Computed values

1. tetragonal (P42/nmc) HfO2 with La on 6.25% of the cation sites, Si on 3.12% of the cation sites and compensating vacancies on 1.56% of the O sites, stress-free, one quasi-random Hf29La2SiO63 cell: r²SCAN (remark: not checked against measurements; the tetragonal cell is distorted, and is tetragonal only on average) smallest of the three pseudocubic lattice parameters 5.104 Å, intermediate pseudocubic lattice parameter 5.126 Å, longest pseudocubic lattice constant 5.204 Å
2. tetragonal (P42/nmc) HfO2 with Ba on 3.12% of the cation sites and Nb on 6.25% of the cation sites, stress-free, one quasi-random Hf29Nb2BaO64 cell: LDA (remark: not checked against measurements; the tetragonal cell is distorted, and is tetragonal only on average) smallest of the three pseudocubic lattice parameters 5.048 Å, intermediate pseudocubic lattice parameter 5.050 Å, longest pseudocubic lattice constant 5.106 Å
3. O-deficient monoclinic ZrO2 (P21/c) with 3.12% of O sites vacant and uncompensated, clamped to the polar phase's (001) plane at -2% biaxial strain, in its own lowest orientation, Zr32O62 cell: LDA (remark: not checked against measurements) smallest of the three pseudocubic lattice parameters 4.917 Å, intermediate pseudocubic lattice parameter 5.108 Å, longest pseudocubic lattice constant 5.305 Å
4. monoclinic (P21/c) ZrO2 with Y on 12.5% and Si on 6.25% of cation sites and compensating vacancies on 3.12% of O sites, stress-free, one quasi-random Zr26Y4Si2O62 cell: PBEsol (remark: not checked against measurements; the monoclinic phase is strongly distorted) smallest of the three pseudocubic lattice parameters 5.182 Å, intermediate pseudocubic lattice parameter 5.186 Å, longest pseudocubic lattice constant 5.358 Å
5. HfO2 + 25 at.% Zr (cation basis), orthorhombic Pbca, antipolar, stress-free, one quasi-random Hf24Zr8O64 cell: LDA smallest of the three pseudocubic lattice parameters 4.958 Å, intermediate pseudocubic lattice parameter 5.008 Å, longest pseudocubic lattice constant 5.185 Å
6. Hf0.5Zr0.5O2 in the antipolar Pbca phase with W substituting on 12.5% of cation sites and cation vacancies on 6.25% of cation sites compensating the charge, stress-free, one quasi-random Zr14Hf12W4O64 cell: r2SCAN+rVV10 (remark: not checked against measurements) smallest of the three pseudocubic lattice parameters 4.984 Å, intermediate pseudocubic lattice parameter 5.045 Å, longest pseudocubic lattice constant 5.231 Å
7. t-phase HfO2 (P42/nmc) with 3.12% Ba (cation-site basis) and 1.56% compensating O vacancies (O-site basis), stress-free, one quasi-random Hf31BaO63 cell: LDA (remark: not checked against measurements; the tetragonal cell is distorted, and is tetragonal only on average) smallest of the three pseudocubic lattice parameters 5.044 Å, intermediate pseudocubic lattice parameter 5.054 Å, longest pseudocubic lattice constant 5.078 Å
8. yttrium and tungsten co-doped Hf0.5Zr0.5O2, monoclinic P21/c polymorph, 12.5% and 6.25% of cation sites respectively, stress-free, one quasi-random Hf13Zr13Y4W2O64 cell: PBEsol (remark: not checked against measurements) smallest of the three pseudocubic lattice parameters 5.141 Å, intermediate pseudocubic lattice parameter 5.214 Å, longest pseudocubic lattice constant 5.295 Å
9. t-phase Hf0.75Zr0.25O2 (P42/nmc) with 3.12% Ba (cation-site basis) and 1.56% compensating O vacancies (O-site basis), stress-free, one quasi-random Hf23Zr8BaO63 cell: HSE06 (remark: not checked against measurements; the tetragonal cell is distorted, and is tetragonal only on average) smallest of the three pseudocubic lattice parameters 5.101 Å, intermediate pseudocubic lattice parameter 5.122 Å, longest pseudocubic lattice constant 5.143 Å
10. antipolar orthorhombic (Pbca) Hf0.5Zr0.5O2 with Y on 6.25% of the cation sites and compensating vacancies on 1.56% of the O sites, clamped to the polar phase's (111) plane at -3% biaxial strain, in its own lowest orientation, one quasi-random Hf15Zr15Y2O63 cell: r²SCAN (remark: not checked against measurements) smallest of the three pseudocubic lattice parameters 4.990 Å, intermediate pseudocubic lattice parameter 5.056 Å, longest pseudocubic lattice constant 5.206 Å
11. Hf0.5Zr0.5O2, o-phase, Pbca, antipolar, clamped to the polar phase's (001) plane at -3% biaxial strain, in its own lowest orientation, one quasi-random Hf16Zr16O64 cell: r2SCAN+rVV10 (remark: not checked against measurements) smallest of the three pseudocubic lattice parameters 4.889 Å, intermediate pseudocubic lattice parameter 5.093 Å, longest pseudocubic lattice constant 5.282 Å
12. Y-doped polar orthorhombic ZrO2 (Pca2₁) with Y on 6.25% of cation sites and charge-compensating vacancies on 1.56% of O sites, clamped to the polar phase's (111) plane at +1% biaxial strain, in its own lowest orientation, one quasi-random Zr30Y2O63 cell: LDA (remark: not checked against measurements) smallest of the three pseudocubic lattice parameters 5.052 Å, intermediate pseudocubic lattice parameter 5.079 Å, longest pseudocubic lattice constant 5.236 Å
13. polar orthorhombic HfO2 (space group 29) with a cation-site Si fraction of 6.25%, clamped to the polar phase's (001) plane at +2% biaxial strain, in its own lowest orientation, one quasi-random Hf30Si2O64 cell: r²SCAN (remark: not checked against measurements) smallest of the three pseudocubic lattice parameters 4.960 Å, intermediate pseudocubic lattice parameter 5.097 Å, longest pseudocubic lattice constant 5.404 Å
14. polar orthorhombic ZrO2 (space group 29) with a cation-site Ce fraction of 6.25%, clamped to the polar phase's (001) plane at -1% biaxial strain, in its own lowest orientation, one quasi-random Zr30Ce2O64 cell: PBEsol (remark: not checked against measurements) smallest of the three pseudocubic lattice parameters 5.026 Å, intermediate pseudocubic lattice parameter 5.134 Å, longest pseudocubic lattice constant 5.221 Å
15. Al/Nb co-doped tetragonal HfO2 (P42/nmc) with 6.25% Al and 6.25% Nb on the cation sites, stress-free, one quasi-random Hf28Al2Nb2O64 cell: LDA (remark: not checked against measurements; the tetragonal cell is distorted, and is tetragonal only on average) smallest of the three pseudocubic lattice parameters 4.982 Å, intermediate pseudocubic lattice parameter 5.007 Å, longest pseudocubic lattice constant 5.141 Å
16. t-phase Hf0.5Zr0.5O2 (P42/nmc) with 12.5% Sc (cation-site basis) and 3.12% compensating O vacancies (O-site basis), clamped to the polar phase's (111) plane at 0% biaxial strain, in its own lowest orientation, one quasi-random Hf14Zr14Sc4O62 cell: r2SCAN+rVV10 (remark: not checked against measurements) smallest of the three pseudocubic lattice parameters 5.061 Å, intermediate pseudocubic lattice parameter 5.062 Å, longest pseudocubic lattice constant 5.148 Å
17. non-polar orthorhombic (Pbcn) Hf0.5Zr0.5O2 with Sc on 6.25% of the cation sites and F on 3.12% of the anion sites, stress-free, one quasi-random Hf15Zr15Sc2O62F2 cell: PBEsol (remark: not checked against measurements) smallest of the three pseudocubic lattice parameters 4.940 Å, intermediate pseudocubic lattice parameter 5.205 Å, longest pseudocubic lattice constant 5.698 Å
18. vacancy-compensated Sc-doped Hf0.5Zr0.5O2 (monoclinic, P21/c) with 6.25% Sc on cation sites and 1.56% vacancies on O sites, clamped to the polar phase's (001) plane at +1% biaxial strain, in its own lowest orientation, one quasi-random Hf15Zr15Sc2O63 cell: r²SCAN (remark: not checked against measurements) smallest of the three pseudocubic lattice parameters 5.101 Å, intermediate pseudocubic lattice parameter 5.260 Å, longest pseudocubic lattice constant 5.309 Å
19. antipolar Pbca-ZrO2 with 6.25% of the host cations replaced by scandium and 1.56% of the oxygen sites left vacant to compensate, clamped to the polar phase's (111) plane at -1% biaxial strain, in its own lowest orientation, one quasi-random Zr30Sc2O63 cell: r²SCAN (remark: not checked against measurements) smallest of the three pseudocubic lattice parameters 5.028 Å, intermediate pseudocubic lattice parameter 5.100 Å, longest pseudocubic lattice constant 5.242 Å
20. monoclinic (P21/c) HfO2 with Cd on 6.25% of the cation sites and compensating vacancies on 3.12% of the O sites, stress-free, one quasi-random Hf30Cd2O62 cell: HSE06 (remark: not checked against measurements) smallest of the three pseudocubic lattice parameters 5.146 Å, intermediate pseudocubic lattice parameter 5.164 Å, longest pseudocubic lattice constant 5.319 Å
21. HfO2 in the orthorhombic Pbcn structure with 3.12% Lu and 3.12% Nb substitution on the cation sublattice, stress-free, one quasi-random Hf30LuNbO64 cell: PBEsol (remark: not checked against measurements) smallest of the three pseudocubic lattice parameters 4.907 Å, intermediate pseudocubic lattice parameter 5.201 Å, longest pseudocubic lattice constant 5.719 Å
22. polar orthorhombic (Pca21) HfO2 with Ba on 3.12% of the cation sites and compensating vacancies on 1.56% of the O sites, clamped to the polar phase's (001) plane at 0% biaxial strain, in its own lowest orientation, one quasi-random Hf31BaO63 cell: r²SCAN (remark: not checked against measurements) smallest of the three pseudocubic lattice parameters 5.033 Å, intermediate pseudocubic lattice parameter 5.087 Å, longest pseudocubic lattice constant 5.269 Å
23. t-Hf0.5Zr0.5O2 (space group P42/nmc) co-doped with 3.12% Al and 3.12% Sc on cation sites plus 1.56% compensating V_O per O site, stress-free, one quasi-random Hf15Zr15AlScO63 cell: PBEsol (remark: not checked against measurements; the tetragonal cell is distorted, and is tetragonal only on average) smallest of the three pseudocubic lattice parameters 5.053 Å, intermediate pseudocubic lattice parameter 5.067 Å, longest pseudocubic lattice constant 5.156 Å
24. Hf0.5Zr0.5O2 + 12.5 at.% Ti (cation basis), orthorhombic Pbca, antipolar, stress-free, one quasi-random Hf14Zr14Ti4O64 cell: r2SCAN+rVV10 (remark: not checked against measurements) smallest of the three pseudocubic lattice parameters 4.971 Å, intermediate pseudocubic lattice parameter 5.035 Å, longest pseudocubic lattice constant 5.205 Å
25. polar orthorhombic (Pca21) ZrO2 with Y on 6.25% of the cation sites and Ta on 6.25% of the cation sites, clamped to the polar phase's (001) plane at -2% biaxial strain, in its own lowest orientation, one quasi-random Zr28Y2Ta2O64 cell: LDA (remark: not checked against measurements) smallest of the three pseudocubic lattice parameters 4.923 Å, intermediate pseudocubic lattice parameter 5.112 Å, longest pseudocubic lattice constant 5.236 Å
26. Mg-doped polar orthorhombic HfO2 (Pca2₁) with Mg on 3.12% of cation sites and charge-compensating vacancies on 1.56% of O sites, clamped to the polar phase's (001) plane at -2% biaxial strain, in its own lowest orientation, one quasi-random Hf31MgO63 cell: r²SCAN (remark: not checked against measurements) smallest of the three pseudocubic lattice parameters 4.927 Å, intermediate pseudocubic lattice parameter 5.134 Å, longest pseudocubic lattice constant 5.260 Å
27. O-deficient monoclinic HfO2 (P21/c) with 1.56% of O sites vacant and uncompensated, clamped to the polar phase's (001) plane at +2% biaxial strain, in its own lowest orientation, Hf32O63 cell: r²SCAN (remark: not checked against measurements) smallest of the three pseudocubic lattice parameters 5.127 Å, intermediate pseudocubic lattice parameter 5.130 Å, longest pseudocubic lattice constant 5.349 Å
28. monoclinic (P21/c) ZrO2 with In on 6.25% of the cation sites and compensating vacancies on 1.56% of the O sites, clamped to the polar phase's (111) plane at +2% biaxial strain, in its own lowest orientation, one quasi-random Zr30In2O63 cell: PBEsol (remark: not checked against measurements) smallest of the three pseudocubic lattice parameters 4.970 Å, intermediate pseudocubic lattice parameter 5.136 Å, longest pseudocubic lattice constant 5.331 Å
29. vacancy-compensated Ca-doped ZrO2 (monoclinic, P21/c) with 3.12% Ca on cation sites and 1.56% vacancies on O sites, clamped to the polar phase's (001) plane at -3% biaxial strain, in its own lowest orientation, one quasi-random Zr31CaO63 cell: r2SCAN+rVV10 (remark: not checked against measurements) smallest of the three pseudocubic lattice parameters 4.913 Å, intermediate pseudocubic lattice parameter 5.115 Å, longest pseudocubic lattice constant 5.418 Å
30. vacancy-compensated Cd-doped HfO2 (monoclinic, P21/c) with 3.12% Cd on cation sites and 1.56% vacancies on O sites, stress-free, one quasi-random Hf31CdO63 cell: r²SCAN (remark: not checked against measurements) smallest of the three pseudocubic lattice parameters 5.123 Å, intermediate pseudocubic lattice parameter 5.184 Å, longest pseudocubic lattice constant 5.304 Å
31. yttrium and niobium co-doped ZrO2, monoclinic P21/c polymorph, 6.25% and 6.25% of cation sites respectively, clamped to the polar phase's (001) plane at -2% biaxial strain, in its own lowest orientation, one quasi-random Zr28Y2Nb2O64 cell: PBEsol (remark: not checked against measurements) smallest of the three pseudocubic lattice parameters 4.957 Å, intermediate pseudocubic lattice parameter 5.156 Å, longest pseudocubic lattice constant 5.378 Å
32. W-doped nonpolar orthorhombic HfO2 (Pbcn) with 12.5% W and 6.25% compensating vacancies, both as fractions of the cation sites, stress-free, one quasi-random Hf26W4O64 cell: r²SCAN (remark: not checked against measurements) smallest of the three pseudocubic lattice parameters 4.866 Å, intermediate pseudocubic lattice parameter 5.215 Å, longest pseudocubic lattice constant 5.746 Å